| crystal | symmetry | case | theory | remark | result |
|---|---|---|---|---|---|
| rhombohedral MgAgCl₃ | R3̄, #148 | neutral V_Ag, 40 atoms/cell | hybrid DFT (HSE06) | - | calculated widest gap near the Fermi level 4.164 eV; calculated gap between filled and empty levels 0.359 eV; net spin moment of the cell 1 μB; largest spin moment on one atom 0.301 μB |
| monoclinic PbHgSeS | Pm, #6 | - | DFT (r2SCAN) | - | energy of mixing from PbHgS2 and PbHgSe2 in the P3m1 structure 4.143 meV/atom |
| rhombohedral PtNiF₂ | R3̄m, #166 | - | HSE12 | - | largest spin moment on one atom 1.778 μB |
| Zr4AgZn | P4/mmm | (110) surface, 4.6 Å film | DFT (r2SCAN) | - | work function 3.97 eV |
| Ba5V5O14 | P-3m1 | Y substituting for V (site 1 of 3), 1 in 5 | hybrid DFT (HSE06) | - | net spin moment of the cell 5 μB; largest spin moment on one atom 1.924 μB |
| InAlTe3 | P21/c | (001) surface, 11.1 Å film | DFT (PBEsol) | - | electron affinity 4.29 eV |
| tetragonal Cs₂ThIBr₅ | I4mm, #107 | - | PET-OMat-S (machine-learned potential) | - | volume 45.1 Å³/atom |
| monoclinic GaBAl₃N₅ | Cm, #8 | - | PBEsol+D3 | doubtful: it includes the strain energy of another functional's geometry | formation energy -1.35 eV/atom |
| TaIrGe | F-43m | (110) surface, 10.5 Å film | DFT (r2SCAN) | - | surface energy 2.60 J/m2 |
| PbB2ZrO6 | R-3 | neutral O vacancy, 30-atom cell | hybrid DFT (HSE06) | - | calculated widest gap near the Fermi level 3.086 eV; calculated gap between filled and empty levels 3.086 eV |
| hexagonal Sc₆RuBi₂ | P6̄2m, #189 | neutral V_Bi, 27 atoms/cell | DFT (r2SCAN) | - | mean outward shift of the defect site's first shell of neighbours -0.023 Å; largest shift of a host atom 0.165 Å |
| monoclinic SrSnS₂(010) | P2₁/m, #11 | film 10.4 angstroms in thickness | EV93 | - | electron affinity 2.65 eV |
| trigonal Ca₂MgIn₆ | P3̄m1, #164 | - | r2SCAN+SOC | doubtful | density of states within about 0.2 eV of the Fermi level 0.364 states/eV per atom |
| triclinic CdHg₂ZnTe₄ | P1, #1 | neutral Teᵢ, 32 atoms/cell | hybrid DFT (HSE06) | - | calculated widest gap near the Fermi level 0.730 eV; calculated gap between filled and empty levels 0.730 eV |
| rhombohedral Cs₄RbCuSb₂ | R3̄m, #166 | - | DFT (r2SCAN) | - | hole mass (harmonic mean over directions) 1.038 m_e; energy of mixing from Cs5CuSb2 and Rb5CuSb2 in the R-3m structure 17.81 meV/atom |
| PtTeSe₄ | - | neutral V_Se (next to 2 Pt and 1 Te) in a sheet, 36 atoms/cell | DFT (PBEsol) | - | ionization energy 5.05 eV |